Simulation summary

formula	system	functional	remark	energy as a hydroxyl beside two trapped electrons less that as a hydride (charge -1) [eV]
interstitial H in amorphous In-Si oxide (In:Si = 5:1)	mean over sites	r²SCAN	a learned potential made the glass; not checked against measurements; some of its traps are shallow in r2SCAN, and may ionise in a larger cell	-0.66
hydrogen interstitial (H_i) in a-In-Ga-Sn-O with In:Ga:Sn = 4:1:1	site-averaged	HSE06 (relaxed in HSE06)	a learned potential made the glass; not checked against measurements; some of its traps are shallow in r2SCAN, and may ionise in a larger cell	-0.64
interstitial H in amorphous In2O3 (in cells of 150 atoms)	site-averaged	HSE06	a learned potential made the glass; not checked against measurements; some of its traps are shallow in r2SCAN, and may ionise in a larger cell	-0.29